DFT results

monoclinic SnMoO2 (P2/c) by r²SCAN+U -> Fermi-level DOS projected onto Sn 5s orbitals (per eV per Sn atom) 0.11, Fermi-level DOS projected onto Sn 5p orbitals (per eV per Sn atom) 0.24, Fermi-level DOS projected onto Mo 4d orbitals (per eV per Mo atom) 0.032, Fermi-level DOS projected onto O 2p orbitals (per eV per O atom) 0.033
cubic NiCu3 (Pm-3m) by r²SCAN -> Fermi-level DOS projected onto Ni 3d orbitals (per eV per Ni atom) 0.62, Fermi-level DOS projected onto Cu 3d orbitals (per eV per Cu atom) 0.18
Ba2AgZn2 (C2/m) by r²SCAN -> Fermi-level DOS projected onto Ba 5d orbitals (per eV per Ba atom) 1.15, Fermi-level DOS projected onto Ag 4d orbitals (per eV per Ag atom) 0.032, Fermi-level DOS projected onto Zn 3d orbitals (per eV per Zn atom) 0.005
cubic BaIrAs (P2_13) by r²SCAN+rVV10 -> Fermi-level DOS projected onto Ba 5d orbitals (per eV per Ba atom) 0.18, Fermi-level DOS projected onto Ir 5d orbitals (per eV per Ir atom) 0.31, Fermi-level DOS projected onto As 4s orbitals (per eV per As atom) 0.010, Fermi-level DOS projected onto As 4p orbitals (per eV per As atom) 0.22
orthorhombic Y2Co5Zn5 (Pmmm) by r²SCAN -> Fermi-level DOS projected onto Y 4d orbitals (per eV per Y atom) 0.69, Fermi-level DOS projected onto Co 3d orbitals (per eV per Co atom) 0.57, Fermi-level DOS projected onto Zn 3d orbitals (per eV per Zn atom) 0.013
cubic ZrNiCu4 (F-43m) by r²SCAN -> Fermi-level DOS projected onto Zr 4d orbitals (per eV per Zr atom) 0.37, Fermi-level DOS projected onto Ni 3d orbitals (per eV per Ni atom) 0.26, Fermi-level DOS projected onto Cu 3d orbitals (per eV per Cu atom) 0.10
monoclinic LaPd3Ge2 (C2/m) by r²SCAN -> Fermi-level DOS projected onto La 5d orbitals (per eV per La atom) 0.54, Fermi-level DOS projected onto La 4f orbitals (per eV per La atom) 0.075, Fermi-level DOS projected onto Pd 4d orbitals (per eV per Pd atom) 0.28, Fermi-level DOS projected onto Ge 4s orbitals (per eV per Ge atom) 0.030, Fermi-level DOS projected onto Ge 4p orbitals (per eV per Ge atom) 0.47
tetragonal Pd12GeBi3 (P4/mmm) by r²SCAN -> Fermi-level DOS projected onto Pd 4d orbitals (per eV per Pd atom) 0.52, Fermi-level DOS projected onto Ge 4s orbitals (per eV per Ge atom) 0.050, Fermi-level DOS projected onto Ge 4p orbitals (per eV per Ge atom) 0.39, Fermi-level DOS projected onto Bi 6s orbitals (per eV per Bi atom) 0.056, Fermi-level DOS projected onto Bi 6p orbitals (per eV per Bi atom) 1.02
HfFeRhSn (F-43m) by r²SCAN -> Fermi-level DOS projected onto Hf 5d orbitals (per eV per Hf atom) 0.27, Fermi-level DOS projected onto Fe 3d orbitals (per eV per Fe atom) 0.65, Fermi-level DOS projected onto Rh 4d orbitals (per eV per Rh atom) 0.25, Fermi-level DOS projected onto Sn 5s orbitals (per eV per Sn atom) 0.013, Fermi-level DOS projected onto Sn 5p orbitals (per eV per Sn atom) 0.13
hexagonal YZrNi8B2 (P6/mmm) by r²SCAN -> Fermi-level DOS projected onto Y 4d orbitals (per eV per Y atom) 0.28, Fermi-level DOS projected onto Zr 4d orbitals (per eV per Zr atom) 0.67, Fermi-level DOS projected onto Ni 3d orbitals (per eV per Ni atom) 0.47, Fermi-level DOS projected onto B 2p orbitals (per eV per B atom) 0.27
monoclinic Ca2Co2Si2C (C2/m) by r²SCAN -> Fermi-level DOS projected onto Ca 3d orbitals (per eV per Ca atom) 0.25, Fermi-level DOS projected onto Co 3d orbitals (per eV per Co atom) 0.58, Fermi-level DOS projected onto Si 3p orbitals (per eV per Si atom) 0.27, Fermi-level DOS projected onto C 2p orbitals (per eV per C atom) 0.26
orthorhombic Mo2NiRh (Pmmn) by r²SCAN -> Fermi-level DOS projected onto Mo 4d orbitals (per eV per Mo atom) 0.68, Fermi-level DOS projected onto Ni 3d orbitals (per eV per Ni atom) 0.42, Fermi-level DOS projected onto Rh 4d orbitals (per eV per Rh atom) 0.46
Y3PtTe (P21/m) by r²SCAN+rVV10 -> Fermi-level DOS projected onto Y 4d orbitals (per eV per Y atom) 0.86, Fermi-level DOS projected onto Pt 5d orbitals (per eV per Pt atom) 0.073, Fermi-level DOS projected onto Te 5s orbitals (per eV per Te atom) 0.005, Fermi-level DOS projected onto Te 5p orbitals (per eV per Te atom) 0.064
trigonal Sc2PtAuGe2 (P3m1) by r²SCAN -> Fermi-level DOS projected onto Sc 3d orbitals (per eV per Sc atom) 0.37, Fermi-level DOS projected onto Pt 5d orbitals (per eV per Pt atom) 0.23, Fermi-level DOS projected onto Au 5d orbitals (per eV per Au atom) 0.087, Fermi-level DOS projected onto Ge 4s orbitals (per eV per Ge atom) 0.016, Fermi-level DOS projected onto Ge 4p orbitals (per eV per Ge atom) 0.24
tetragonal CaAg6Ge2 (P4/mmm) by r²SCAN -> Fermi-level DOS projected onto Ca 3d orbitals (per eV per Ca atom) 0.27, Fermi-level DOS projected onto Ag 4d orbitals (per eV per Ag atom) 0.053, Fermi-level DOS projected onto Ge 4s orbitals (per eV per Ge atom) 0.084, Fermi-level DOS projected onto Ge 4p orbitals (per eV per Ge atom) 0.40
tetragonal BaMnC (P4/nmm) by r²SCAN+rVV10 -> Fermi-level DOS projected onto Ba 5d orbitals (per eV per Ba atom) 0.35, Fermi-level DOS projected onto Mn 3d orbitals (per eV per Mn atom) 0.44, Fermi-level DOS projected onto C 2p orbitals (per eV per C atom) 0.039